{"compound": "hexagonal zinc sulphide (ZnS)", "space_group": "P63mc, #186", "system": "(11-20) biaxial strain, ε∥ = +1.6%, ε⊥ = 0", "method": "Stillinger-Weber (force field)", "energy relative to the unstrained cell [meV/atom]": 4.851, "mean in-plane stress, positive in tension [GPa]": 2.353}
{"compound": "tetragonal CoNiSi4", "space_group": "P4/mmm, #123", "system": "under biaxial strain of -3% in the (001) plane", "method": "GFN1-xTB (tight binding)", "energy relative to the unstrained cell [meV/atom]": 7.537, "mean in-plane stress, positive in tension [GPa]": -1.468}
{"compound": "ordered In0.75Ga0.25Se0.75S0.25", "system": "two-dimensional (2D) nanosheet, -0.75% in-plane biaxial strain", "method": "GGA-PBEsol", "energy relative to the unstrained cell [meV/atom]": 0.903, "mean in-plane stress, positive in tension [N/m]": -0.598}
{"compound": "orthorhombic TiRuO4", "space_group": "Cmmm, #65", "system": "(100) biaxial strain, ε∥ = +3%, ε⊥ = 0", "method": "GGA-PBE", "remark": "doubtful", "energy relative to the unstrained cell [meV/atom]": 32.46}
{"compound": "monoclinic Sc2InN3", "space_group": "C2/m, #12", "system": "under uniaxial strain of -0.75% in the [001] direction", "method": "PET-OMat-S (machine-learned potential)", "energy relative to the unstrained cell [meV/atom]": 0.612, "uniaxial stress, positive in tension [GPa]": -2.196}
{"compound": "monoclinic ordered Mg0.5Zn0.5O", "space_group": "Cm, #8", "system": "under uniaxial strain of -1.2% in the [010] direction", "method": "SevenNet-0 (machine-learned potential)", "energy relative to the unstrained cell [meV/atom]": 0.665, "uniaxial stress, positive in tension [GPa]": -1.450}
{"compound": "tetragonal Pb4SnSe5", "space_group": "I4/mmm, #139", "system": "under uniaxial strain of -1.6% in the [001] direction", "method": "PET-OMAD-S (machine-learned potential)", "energy relative to the unstrained cell [meV/atom]": 2.991, "uniaxial stress, positive in tension [GPa]": -2.199}
{"compound": "BiSbI6", "system": "sheet, +1.6% biaxial strain in its plane", "method": "LDA", "energy relative to the unstrained cell [meV/atom]": 1.919, "mean in-plane stress, positive in tension [N/m]": 0.302}
{"compound": "rhombohedral NiPt", "space_group": "R-3m, #166", "system": "under uniaxial strain of +1.2% in the [0001] direction", "method": "MEAM (force field)", "energy relative to the unstrained cell [meV/atom]": 1.278, "uniaxial stress, positive in tension [GPa]": 2.582}
{"compound": "Sc2Se3", "space_group": "Pnma", "system": "+1% biaxial strain in the (100) plane", "method": "PET-OMat-S (machine-learned potential)", "energy relative to the unstrained cell [meV/atom]": 1.558, "mean in-plane stress, positive in tension [GPa]": 1.143}
{"compound": "tetragonal TiCo2Ni", "space_group": "P4/mmm, #123", "system": "under biaxial strain of -0.8% in the (100) plane", "method": "EAM (force field)", "energy relative to the unstrained cell [meV/atom]": 0.677, "mean in-plane stress, positive in tension [GPa]": -1.122}
{"compound": "cubic tin ditelluride (SnTe2)", "space_group": "Fd-3m, #227", "system": "under biaxial strain of +1.5% in the (001) plane", "method": "r²SCAN", "remark": "doubtful: it includes the strain energy of another functional's geometry", "energy relative to the unstrained cell [meV/atom]": -8.819}
{"compound": "rhombohedral LaIr3", "space_group": "R-3m, #166", "system": "under uniaxial strain of +3% in the [1-100] direction", "method": "MACE-MPA-0 (machine-learned potential)", "remark": "doubtful: the cells may differ in a second way, such as a distortion that only some of them made, so their differences needn't come from the stated change", "energy relative to the unstrained cell [meV/atom]": 2.953, "uniaxial stress, positive in tension [GPa]": 3.856}
{"compound": "cubic RbBiO3", "space_group": "Pm-3m, #221", "system": "uniaxially strained by -2.4% along [110], zero transverse strain", "method": "GGA-PBE", "energy relative to the unstrained cell [meV/atom]": 4.776, "uniaxial stress, positive in tension [GPa]": -4.013}
{"compound": "orthorhombic ordered BaZr0.5Ti0.5O3", "space_group": "Pmm2, #25", "system": "under uniaxial strain of +0.75% in the [001] direction", "method": "rigid-ion Morse (force field)", "remark": "doubtful", "energy relative to the unstrained cell [meV/atom]": 0.606, "uniaxial stress, positive in tension [GPa]": 1.853}
{"compound": "tetragonal ordered Ba0.5Sr0.5MoO3", "space_group": "P4/mmm, #123", "system": "(001) biaxial strain, ε∥ = -3.6%, ε⊥ = 0", "method": "PET-OMat-S (machine-learned potential)", "energy relative to the unstrained cell [meV/atom]": 41.74, "mean in-plane stress, positive in tension [GPa]": -14.86}
{"compound": "WMoO6", "space_group": "P4mm", "system": "+2.4% biaxial strain in the (001) plane", "method": "PET-OMat-S (machine-learned potential)", "energy relative to the unstrained cell [meV/atom]": 21.42, "mean in-plane stress, positive in tension [GPa]": 10.05}
{"compound": "Ti2CGe MAX phase", "system": "under uniaxial strain of +1% in the [0001] direction", "method": "SevenNet-l3i5 (machine-learned potential)", "energy relative to the unstrained cell [meV/atom]": 0.661, "uniaxial stress, positive in tension [GPa]": 1.567}
{"compound": "tetragonal CaIn2Si2", "space_group": "P4mm, #99", "system": "under biaxial strain of +1% in the (001) plane", "method": "GGA-PBEsol", "energy relative to the unstrained cell [meV/atom]": 1.402, "mean in-plane stress, positive in tension [GPa]": 0.978}
{"compound": "rhombohedral Ba2PCl", "space_group": "R-3m, #166", "system": "under uniaxial strain of +4.5% in the [1-100] direction", "method": "PET-OMat-S (machine-learned potential)", "energy relative to the unstrained cell [meV/atom]": 9.825, "uniaxial stress, positive in tension [GPa]": 1.955}
{"compound": "monoclinic ordered In0.75Ga0.25N", "space_group": "C2/m, #12", "system": "under biaxial strain of -0.8% in the (001) plane", "method": "GGA-PBEsol", "energy relative to the unstrained cell [meV/atom]": 1.818, "mean in-plane stress, positive in tension [GPa]": -2.920}
{"compound": "orthorhombic KLaTi2O6", "space_group": "Amm2, #38", "system": "under biaxial strain of +1% in the (001) plane", "method": "GGA-PBEsol", "energy relative to the unstrained cell [meV/atom]": 2.560, "mean in-plane stress, positive in tension [GPa]": 3.684}
{"compound": "rhombohedral ordered Ge0.125Si0.875", "space_group": "R3m, #160", "system": "under uniaxial strain of -1.5% in the [0001] direction", "method": "PET-OMat-S (machine-learned potential)", "energy relative to the unstrained cell [meV/atom]": 2.498, "uniaxial stress, positive in tension [GPa]": -2.574}
{"compound": "antimony sulfide (Sb2S3)", "system": "two-dimensional (2D) nanosheet, +1% in-plane biaxial strain", "method": "BLYP+D3", "energy relative to the unstrained cell [meV/atom]": 0.958, "mean in-plane stress, positive in tension [N/m]": 0.426}
{"compound": "triclinic vanadyl arsenate (VAsO5)", "space_group": "P-1, #2", "system": "under biaxial strain of +2% in the (001) plane", "method": "PBE+D3(BJ)", "energy relative to the unstrained cell [meV/atom]": 4.435, "mean in-plane stress, positive in tension [GPa]": 2.536}
{"compound": "Pb2TiVS6", "space_group": "Pmm2", "system": "+0.8% biaxial strain in the (001) plane", "method": "PET-OMat-S (machine-learned potential)", "remark": "doubtful: it relaxed to a cell whose proportions differ from the given one's by over 8%", "energy relative to the unstrained cell [meV/atom]": 0.829, "mean in-plane stress, positive in tension [GPa]": 0.663}
{"compound": "monoclinic W3GeSi5", "space_group": "Cm, #8", "system": "under uniaxial strain of +3% in the [010] direction", "method": "r²SCAN", "energy relative to the unstrained cell [meV/atom]": 16.24, "uniaxial stress, positive in tension [GPa]": 12.45}
{"compound": "CaCu5-type lanthanum pentanickel", "system": "under biaxial strain of -0.8% in the (0001) plane", "method": "PET-OMat-S (machine-learned potential)", "energy relative to the unstrained cell [meV/atom]": 1.351, "mean in-plane stress, positive in tension [GPa]": -1.930}
{"compound": "hexagonal ordered Ta0.5Nb0.5C", "space_group": "P-6m2, #187", "system": "(0001) biaxial strain, ε∥ = -2.4%, ε⊥ = 0", "method": "PET-OMat-S (machine-learned potential)", "energy relative to the unstrained cell [meV/atom]": 27.86, "mean in-plane stress, positive in tension [GPa]": -16.75}
{"compound": "NbVN2", "space_group": "Pmm2", "system": "-0.8% biaxial strain in the (001) plane", "method": "SevenNet-l3i5 (machine-learned potential)", "energy relative to the unstrained cell [meV/atom]": 2.204, "mean in-plane stress, positive in tension [GPa]": -4.550}
{"compound": "monoclinic Na5AgF6", "space_group": "P2/m, #10", "system": "under uniaxial strain of +2.4% in the [100] direction", "method": "PET-MAD-S 1.6 (machine-learned potential)", "energy relative to the unstrained cell [meV/atom]": 1.456, "uniaxial stress, positive in tension [GPa]": 1.557}
{"compound": "tetragonal ZrAgGe", "space_group": "I4/mmm, #139", "system": "under uniaxial strain of +0.5% in the [110] direction", "method": "PET-MAD-S 1.6 (machine-learned potential)", "energy relative to the unstrained cell [meV/atom]": 0.370, "uniaxial stress, positive in tension [GPa]": 1.236}